First-principles data

compound	case	theory	remark	result
sulfur interstitial in the subsurface region of Rh(110)	1.6 S atoms/nm², most stable site up to 2.15 Å deep	rev-vdW-DF2	a host atom moved far off its site	S local vibrational mode (LVM) frequency, lowest of three, host frozen 242 1/cm; ν_mid(S) (middle of 3 modes, fixed host) 305 1/cm; highest of the three vibrational frequencies of S (host atoms fixed) 426 1/cm
subsurface interstitial S under the Ni-terminated δ-Ni2Si(100) surface	axes b < a < c, 1.9 S atoms/nm², most stable site up to 2.15 Å deep	rev-vdW-DF2	a host atom moved far off its site	S local vibrational mode (LVM) frequency, lowest of three, host frozen 251 1/cm; ν_mid(S) (middle of 3 modes, fixed host) 284 1/cm; highest of the three vibrational frequencies of S (host atoms fixed) 292 1/cm
transition state of sulfur in-diffusion at the Al–Co-terminated CoAl(110) surface	1.5 S atoms/nm², between its most stable site on the surface and that 2.15 to 4.3 Å deep	rev-vdW-DF2	the saddle leads to a state with a displaced host atom	lower of the two S vibrational frequencies perpendicular to the path (host atoms fixed) 465 1/cm; frequency ν of the stiffer of the two S vibrations perpendicular to the diffusion path, host held fixed 552 1/cm
transition state for diffusion of S into the Si-terminated C54-TiSi2(111) surface	axes a < b < c, 1.5 S atoms/nm², between its most stable site up to 2.15 Å deep and that 2.15 to 4.3 Å deep	rev-vdW-DF2	the clean surface is partly reconstructed; the saddle leads to a state with a displaced host atom	lower of the two S vibrational frequencies perpendicular to the path (host atoms fixed) 240 1/cm; frequency ν of the stiffer of the two S vibrations perpendicular to the diffusion path, host held fixed 341 1/cm
additional S atom in a-Ru50Ta50	in one cell, at the most stable site, with nearby atoms Ru 2.26, Ru 2.27, Ru 2.36, Ta 2.36, Ta 2.52, Ta 2.53, Ru 2.63 Å away	r2SCAN	a learned potential made the glass	ν_min of the three S modes (host fixed) 257 1/cm; ν2 of S (fixed host, ν1 ≤ ν2 ≤ ν3) 378 1/cm; highest of the three S vibrational frequencies with host atoms fixed 433 1/cm
subsurface interstitial S under the Mo(100) surface	1.3 S atoms/nm², most stable site 2.15 to 4.3 Å deep	rev-vdW-DF2	-	S local vibrational mode (LVM) frequency, lowest of three, host frozen 361 1/cm; ν_mid(S) (middle of 3 modes, fixed host) 362 1/cm; highest of the three vibrational frequencies of S (host atoms fixed) 564 1/cm